1. GeBiSbTe4, nanosheet: DFT-PBEsol electron affinity 4.16 eV
2. ZnI2, nanosheet: DFT-PBEsol electron affinity 4.05 eV